| Crystal | Symmetry | System | Method | Near-Fermi-level density of states (DOS, window half-width ≈ 0.2 eV) [states/eV per atom] |
|---|---|---|---|---|
| SbZr$_{2}$ | I4/mmm | (100) face, 8.2 Å film | DFT (PBEsol) | 1.100 |
| In$_{4}$PtSc$_{5}$ | P4/mmm | (101) face, 9.6 Å film | r2SCAN meta-GGA | 0.794 |
| Hf$_{4}$NO | P2$_{1}$/c | (001) face, 14.0 Å film | r2SCAN meta-GGA | 0.708 |
| CNbRuZr | P-6m2 | (11-20) face, 4.7 Å film | r2SCAN meta-GGA | 0.728 |
| Cu$_{3}$Pt$_{2}$ | P4$_{2}$/m | (001) face, 7.6 Å film | HISS | 0.287 |
| BiTaTi$_{2}$ | P4/mmm | (110) face, 12.3 Å film | HSE06 hybrid DFT | 0.513 |
| Ta$_{7}$V$_{6}$ | R-3m | (10-11) face, 8.6 Å film | r2SCAN meta-GGA | 1.177 |
| La$_{4}$Sc | - | (110) slab, about 8 Å thick ({100} on the underlying cubic axes) | HSE06 hybrid DFT | 1.404 |